{"compound": "Cs2MoOF5", "space_group": "I4mm", "system": "(100) surface, 6.4 Å film", "method": "HSEsol", "VBM depth below vacuum [eV]": 5.7}
{"compound": "PdTeI2", "system": "2D sheet", "method": "hybrid DFT (HSE06)", "VBM depth below vacuum [eV]": 6.2}
{"compound": "HfPt2S6", "space_group": "R-3", "system": "2D sheet, 1L", "method": "r²SCAN+D3(BJ)-ATM", "VBM depth below vacuum [eV]": 6.5}
{"compound": "GeSiS3", "space_group": "P21/c", "system": "sheet, 1 layer", "method": "rVV10", "VBM depth below vacuum [eV]": 6.0}